[MACE-MPA-0 (machine-learned potential)] Cu₂GaBS₄ [I-42m]: elastic constant C44 = 48.68 GPa, ν (Hill average) = 0.327, polycrystalline longitudinal sound velocity = 5.687 km s⁻¹, speed of sound (shear waves, polycrystal) = 2.886 km s⁻¹, Debye temperature ΘD from the average sound velocity = 377.6 K
[vdW-DF3-opt2] Ca4Ru [Pm-3m]: volume per atom = 33 Å^3/atom
[optB86b-vdW] Cs₄AuHCl₂ [P2/m]: computed minimum direct band gap = 2.373 eV
[SevenNet-0 (machine-learned potential)] Ta₂NbRu₆Pt₃ [C2/m], at 2 GPa (remark: without LO-TO splitting): ω_max(Γ) = 193 cm-1
[PBEsol] ZrNiGe half-Heusler (remark: without LO-TO splitting): ω_max(Γ) = 254 cm-1
[HSE06] GaAs [P4₂/mnm], +3.6% biaxial strain in the (001) plane: out-of-plane strain normal to (001) = -1.607 %
[r2SCAN] PbTiO₃ [P2₁/m], +1.5% biaxial strain in the (100) plane (remark: without LO-TO splitting): ω_max(Γ) = 801 cm-1; vs observed: unstrained PbTiO3 (tetragonal, P4mm): highest zone-centre phonon 794 cm⁻¹ (single crystal, A1(LO3) mode, Raman)
[PBEsol] Rb₂AsCl₅ [I4mm]: volume per atom = 31 Å^3/atom
[SOGGA11] PbHgSe₂ [P3m1]: elastic constant C13 = 18.93 GPa, elastic constant C33 = 28.33 GPa, elastic constant C44 = 3.03 GPa, ν (Hill average) = 0.398, polycrystalline longitudinal sound velocity = 2.230 km s⁻¹, speed of sound (shear waves, polycrystal) = 0.920 km s⁻¹
[AM05] CdZnSSe [P-4m2]: formation enthalpy = -0.6 eV/atom
[LDA] WNi₃In₂ [P4/mmm]: electronic DOS in a window of about ±0.2 eV centered on the Fermi energy = 0.644 states/eV per atom, Hill-averaged shear modulus GH = 61.93 GPa, modulus of elasticity (Hill average) = 167.5 GPa, elastic constant C11 = 247.4 GPa, elastic constant C12 = 161.1 GPa, elastic constant C13 = 166.4 GPa
[r2SCAN+rVV10] Sc2Zr2FeRuCo2 [I4mm]: volume per atom = 16 Å^3/atom
[rVV10] TaWMo2S8 [P3m1], +1% biaxial strain in the (0001) plane (remark: without LO-TO splitting): ω_max(Γ) = 429 cm-1
[HSE06] α-cristobalite SiO₂: lattice constant a = 5.066 Å, c-axis length = 7.083 Å, ρ_calc = 2.195 g/cm³, mean nearest-neighbour distance = 1.609 Å, shortest O nearest-neighbour distance = 1.609 Å, largest O–ligand distance in the first coordination shell = 1.609 Å; vs observed: a = 4.973, c = 6.927 Å (low cristobalite, from used silica brick, X-ray diffraction), density 2.3 g/cm³ (low cristobalite, 296 K)
[r2SCAN] LiSrAs [P-6m2]: directional harmonic mean hole mass ⟨1/mh*⟩⁻¹ = 0.534 mₑ
[r2SCAN+D3(BJ)-ATM] ordered InSe₀.₇₅S₀.₂₅ [R3m], +1% uniaxial strain along [11-20], other dimensions held: strain energy per atom = 0.646 meV/atom, σ (uniaxial, tension positive) = 0.708 GPa
[PBEsol] ScPd₂Zn₂ [P-3m1] (remark: doubtful: the cell is unstable against strain in DFT): elastic constant C11 = 155.4 GPa, elastic constant C12 = 94.76 GPa, elastic constant C13 = 72.05 GPa, elastic constant C33 = 228.2 GPa, elastic constant C44 = -14.48 GPa
[rSCAN] Pt2B [Fm-3m]: electronic DOS in a window of about ±0.2 eV centered on the Fermi energy = 0.236 states/eV per atom, Fermi-surface average of vF = 11.71 10⁵ m/s
[WC] Nb₅Si [Cmmm]: electronic DOS in a window of about ±0.4 eV centered on the Fermi energy = 0.882 states/eV per atom
[PET-MAD-S 1.6 (machine-learned potential)] ordered Ge₂.₅Sn₁.₅C₃ [Cm]: formation enthalpy = 0.7 eV/atom
[PBEsol] Ta₃NbN₄O₄ [P1]: volume per atom = 11 Å^3/atom
[r2SCAN] ScIn₂GaN₄ [C2/m]: Ga-site bond length averaged over the 6 nearest neighbours = 2.195 Å
[revTPSS] LaYS3 [Cmcm] (remark: doubtful: it includes the strain energy of another functional's geometry): formation enthalpy = -2.2 eV/atom
[rVV10] HfZrTiS6 [Cm], -2.4% uniaxial strain along [010]: computed minimum direct band gap = 0.386 eV
[LDA] Ag2N2C2SO [Pm] (remark: doubtful: it includes the strain energy of another functional's geometry): formation energy referenced to the P21/m phases of AgNCO and AgNCS = 26.93 meV/atom
[r2SCAN] Sn₇STe₆ [R-3m]: formation enthalpy = -0.3 eV/atom
[r2SCAN] RuMo₅Al₂ [P-4m2]: ρ_calc = 8.838 g/cm³, mean nearest-neighbour distance = 2.521 Å, lattice constant a = 4.914 Å, c-axis length = 4.939 Å, Ru-site bond length averaged over the 14 nearest neighbours = 2.859 Å
[PET-OMat-S+D3(BJ) (machine-learned potential)] ordered Sc₀.₂In₀.₈N [I-4m2]: frequency of the lowest Γ-point optical mode (negative values denote imaginary frequencies) = 73.25 cm-1, Tr(κL)/3 at 300 K = 49.49 W/(m K), κph(300 K) perpendicular to the c axis = 59.86 W/(m K), Tr(κL)/3 at 300 K with zero isotopic mass variance = 49.82 W/(m K)
[SevenNet-0 (machine-learned potential)] InGa₃NAs₃ [Pm], +2% biaxial strain in the (010) plane (remark: without LO-TO splitting): ω_max(Γ) = 394 cm-1
[r2SCAN] TaNb3V4Al4 [Pmm2], +1% biaxial strain in the (001) plane, other dimensions held: electronic DOS in a window of about ±0.4 eV centered on the Fermi energy = 0.828 states/eV per atom, strain energy per atom = 3.849 meV/atom, mean biaxial stress (tension positive) = 3.862 GPa
[PBEsol] RbZn2BO3Br2 [R32]: B0 = 34 GPa
[LDA] NaCl-type BaO: computed band gap = 1.7 eV; vs observed: band gap 4.2 eV (single crystal)